First-principles data

| Crystal | Space group | Case | Theory | Bulk modulus K [GPa] | lab value |
|---|---|---|---|---|---|
| ordered GaP0.6As0.4 | R3m | - | DFT-PBE | 70 | - |
| CuPt-ordered Ga0.5Al0.5As | - | - | DFT-PBE | 64 | - |
| ordered Sn0.5Si0.5O2 | P2 | - | SevenNet-0 (machine-learned potential) | 22 | - |
| WReO6 | P4/mmm | - | revPBE | 241 | - |
| gamma-nickel | - | - | DFT-PBEsol | 228 | bulk modulus = 183 GPa (fcc, polycrystal) |
| HfZrN2 | P4/mmm | - | MACE-MPA-0 (machine-learned potential) | 267 | - |
| NaCl-type lutetium monosulfide | - | - | PBE+D3(BJ) | 115 | - |
| Ru2CoPd | P4/mmm | - | PET-OMat-S (machine-learned potential) | 227 | - |
| TiMoSe2 | P-3m1 | - | PET-OMat-S (machine-learned potential) | 131 | - |
| GeSnS3Se | P3m1 | - | PET-OMAD-S+D3(BJ) (machine-learned potential) | 47 | - |
| AuMnSi | F-43m | - | PET-OMat-S (machine-learned potential) | 98 | - |
| CsCaIBr2 | P4/mmm | - | DFT-PBE | 18 | - |
| 2H-gallium antimonide | - | - | PET-MAD-S 1.6 (machine-learned potential) | 49 | GaSb (cubic, F-43m): bulk modulus = 56.35 GPa (298 K) |
| Hg2ZnTe3 | C2 | - | PET-OMat-S+D3(BJ) (machine-learned potential) | 34 | - |
| Pb2OS | R-3m | - | MACE-MPA-0 (machine-learned potential) | 70 | - |
| ordered Hg0.2Zn0.8S | R3m | - | PET-MAD-S 1.6 (machine-learned potential) | 70 | - |
| CrMnSe2 | P4/mmm | - | SevenNet-l3i5 (machine-learned potential) | 42 | - |
| PbGe3 | P-6m2 | - | DFT-PBE | 45 | - |
| Li2TaSbO6 | R-3 | - | DFT-PBE | 150 | - |
| WZ gallium(III) arsenide | - | - | WC | 71 | GaAs (zincblende, F-43m): bulk modulus = 75.4 GPa |
| LiHgP | F-43m | - | PET-MAD-S 1.6+D3(BJ) (machine-learned potential) | 60 | - |
| YSc2N3 | P-3m1 | - | PET-MAD-S 1.6 (machine-learned potential) | 171 | - |
| Y2InN3 | P-3m1 | fixed Sc2InN3 cell | PET-MAD-S 1.6 (machine-learned potential) | 319 | - |
| fcc ruthenium metal | - | - | DFT-PBE | 318 | Ru (P63/mmc): bulk modulus = 320.8 GPa (298 K, isothermal) |